Calculated properties

Q: What does HSE06 ΔSCF on r²SCAN+rVV10 geometries give for a C atom (in a molecule with no bond to the surface; bonded to 3 H and C; 2.2 Å above the adsorbate-free surface's top heavy atom) of intact adsorbed Hf(MeCp)2Me(OMe) on α-cristobalite SiO$_{2}$(101) slab terminated by 2.4 Me3SiO and 2.4 OH groups per nm² of surface (surface concentration Γ = 0.61 nm⁻²) (remark: its lab check passed, but had no case like this; one of several forms of this termination)?
A: The E$_{B}$(C 1s) (adsorbate-free surface E$_{vac}$ = 0, calibrated to one experimental line) is 289.71 eV.

Task: estimate the ωB97X-D3(BJ) result for the transition state of the gas-phase protolysis NbCl3I2 + HI → NbCl2I3 + HCl (singlet path).
Answer: magnitude of the imaginary wavenumber 622 1/cm and Hirshfeld charge of the first reactant fragment -0.02 e